First-principles data

With r2SCAN, we obtain for an intermetallic Ti₄Ta₂Nb₅(131) slab in P1̄ a surface energy of 2.18 J/m². Calculations on intermetallic BaAg₆Sn₂ in P4/mmm with r2SCAN+rVV10 yield a volume of 22.4 Å³ per atom. Calculations on Tl2HgSnTe4 in I-42m with the study of doping limits (r2SCAN+rVV10, against HSE06's band edges) yield a n-type doping limit below the conduction-band bottom of -0.17 eV. With r2SCAN+rVV10, we obtain for neodymium indium telluride (Nd₅InTe₄) in I4/m a formation energy of -1.51 eV per atom. With r2SCAN+rVV10, we obtain for the (10-11) surface of MoP in P-6m2 a surface energy of 2.41 J/m². Calculations on Nᵢ in yttrium silicide (Y₄Si₃) in I4̄3d with LDA yield a binding energy of one added N atom of 1.51 eV, a volume that one added N atom takes up of 5.0 Å³ and a change of the cell's net moment with one N atom added of 0.00 μB. Calculations on In2GaP3 in I-4m2 with r2SCAN+rVV10 yield a formation energy of -0.38 eV per atom. With the study of doping limits (r2SCAN+rVV10, against HSE06's band edges), we obtain for kyawthuite (BiSbO₄) in C2/c a n-type doping limit below the conduction-band bottom of 0.12 eV and a p-type doping limit above the valence-band top of 1.06 eV. With G₀W₀@r2SCAN, we obtain for CdSO4 in Cmcm (start: r²SCAN) a least direct gap by G0W0 from r2SCAN of 6.65 eV and an excess of the least direct gap over the band gap by G0W0 from r2SCAN of 0.37 eV. With r2SCAN+rVV10, we obtain for lanthanum carbide (La₁₆C) in P3m1 a density of 6.12 g/cm³, a cohesive energy of 4.47 eV/atom and a states at Fermi level of 0.817 per eV per atom. Calculations on strontium rhodium carbide (Sr₂RhC₂) in P3̄m1 with r2SCAN yield a shear modulus of 24 GPa and a Young's modulus of 64 GPa. With r2SCAN, we obtain for the (311) surface of Cu3HfTe4 in P-43m a surface energy of 0.49 J/m². With r2SCANh, we obtain for magnesium beryllium telluride (MgBe₂Te₃) in Cmc2₁ a volume of 25.8 Å³ per atom. Calculations on copper cadmium chloride (Cu₂Cd₃Cl₈) in C2/m with r2SCAN+rVV10 yield a formation energy of -1.17 eV per atom. Calculations on calcium titanium tin oxide (Ca₈Ti₁₅SnO₄₀) in Cm with r2SCANh yield a magnetic moment of 0.00 μB per atom. Calculations on intermetallic YGa₂ in P6/mmm with r2SCAN yield a mean energy of a set of vacancies of 1.88 eV.